Computed values

Formula, Space group, Functional, V/N [Å³/atom]
Bi7As9O24, #1, r²SCANh, 16